First-principles data

Task: estimate the r2SCAN meta-GGA result for CaMg<sub>3</sub>Si<sub>4</sub>O<sub>12</sub> [C2].
Answer: pressure derivative of the band gap 55.8 meV/GPa, theoretical hydrostatic deformation potential of the gap (dE_g/dlnV) -5.28 eV, theoretical direct band gap deformation potential ∂E<sub>g</sub>,dir/∂ln V -5.69 eV and bulk modulus (K) 94.6 GPa

Q: What does r²SCAN+U give for Co<sub>3</sub>O<sub>5</sub>F [Pmn2<sub>1</sub>]?
A: The Co–O nearest-neighbor distance is 1.83 angstrom and the Co–F nearest-neighbor distance is 1.93 angstrom.